Calculated properties

Task: estimate the PET-OMAD-S (machine-learned potential) result for MgHgCu8P4 in C2/m, monoclinic.
Answer: incompressibility 76 GPa